First-principles data

According to r2SCAN meta-GGA, Ga at the Hg position (Ga_Hg) (site 1 of 3) in MgCd3Hg3S7 in P1, no. 1 (substituted fraction x = 1/6) has a substitution energy of -0.64 eV. According to HSE06 hybrid DFT, vanadium at the Al position in CsCl-type nickel monoaluminide (substituted fraction x = 1/16) (remark: doubtful) has a substitution energy of 1.14 eV. At the DFT (PBEsol) level, Ag substituting for Mn (next to 4 Co and 4 Mn) in inverse Heusler Mn2CoGa in F-43m (1 in 16) (remark: doubtful) shows a substitution energy of 2.07 eV. According to r²SCAN+rVV10, I substituting for Se (5-fold site) in CaY2Se4 in P2/m (1 in 16) (remark: doubtful: it includes the strain energy of another functional's geometry) has a substitution energy of 1.26 eV. At the DFT-LDA level, Sn at the In position (Sn_In) (next to 2 As and 2 Sb) in In3Al3As4Sb2 in Cm, no. 8 (substituted fraction x = 1/9) (remark: doubtful: it includes the strain energy of another functional's geometry) shows a substitution energy of 0.70 eV. According to MACE-MPA-0 (machine-learned potential), Sn at the In position (Sn_In) in indium monobismuthide (InBi) in P-6m2, no. 187 (substituted fraction x = 1/18) has a substitution energy of 0.04 eV. According to rev-vdW-DF2, N at the Se position (N_Se) (next to 1 Ta and 2 W) in Ta2NbWSe8 in Pmm2, no. 25 (substituted fraction x = 1/16) (remark: doubtful: it includes the strain energy of another functional's geometry) has a substitution energy of 0.63 eV. According to r²SCAN+D3(BJ)-ATM, C substituting for P in LaPt2SnP in Cmme (1 in 6) (remark: doubtful: it includes the strain energy of another functional's geometry) has a substitution energy of 3.64 eV. At the PET-OMat-S (machine-learned potential) level, Lu at the La position (Lu_La) in LaY2AlO6 in Pmn21, no. 31 (substituted fraction x = 1/4) shows a substitution energy of -0.70 eV. At the SevenNet-0 (machine-learned potential) level, Sn at the Ga position (Sn_Ga) (5-fold site) in KGa3 in F222, no. 22 (substituted fraction x = 1/18) shows a substitution energy of 0.05 eV. According to MACE-MPA-0 (machine-learned potential), Se substituting for N in CuPN2 in I-42d (1 in 20) has a substitution energy of 2.94 eV. At the r2SCAN meta-GGA level, Te substituting for S (site 1 of 2) in GaPO2S2 in P1 (1 in 12) (remark: doubtful: the cell isn't fully relaxed) shows a substitution energy of 1.20 eV. At the SOGGA11 level, N substituting for S (site 2 of 4) in Hf2S2SeTe in P1 (1 in 8) (remark: doubtful: it includes the strain energy of another functional's geometry) shows a substitution energy of 1.86 eV. According to r²SCAN+SOC, W at the Ta position (W_Ta) in a sheet of PtTa2Se6 (substituted fraction x = 1/6) (remark: doubtful: it includes the strain energy of another functional's geometry) has a substitution energy of 1.92 eV. At the PET-OMat-S (machine-learned potential) level, Se at the Te position (Se_Te) (next to 1 Ac, 3 Na and 2 Sb) in Na2AcSbTe4 in P2/m, no. 10 (substituted fraction x = 1/16) shows a substitution energy of -0.33 eV. According to PET-OMAD-S (machine-learned potential), N substituting for S (6-fold site) in Ca3Sc3ZnS8 in R-3m (1 in 16) has a substitution energy of 0.94 eV.